We ran PBEsol+DMFT on a neutral vacant Nb site (Va_Nb) in NbCo7 [Fm-3m, cubic] (supercell of 32 atoms) and found that its largest lasting moment of a d shell in the paramagnet is 0.702 μB and its largest instantaneous moment of a d shell is 1.734 μB.
When YHfIr2 [P4/mmm, tetragonal] is calculated with WC (remark: doubtful: it includes the strain energy of another functional's geometry), the formation energy is -0.9 eV per atom.
When the Ru3GaAl2 (010) surface [Cmmm, orthorhombic] (thickness t = 19.0 Å) is calculated with HSE03 (remark: doubtful: it includes the strain energy of another functional's geometry), the surface energy is 2.5 J/m².
We ran DD-r²SCANH on neutral antisite Se on the Te sublattice (Se_Te) in Al2TeSe4 [I4/m, tetragonal] (supercell of 28 atoms) and found that its computed widest gap near the Fermi level is 2.206 eV and its computed gap between filled and empty levels is 2.206 eV.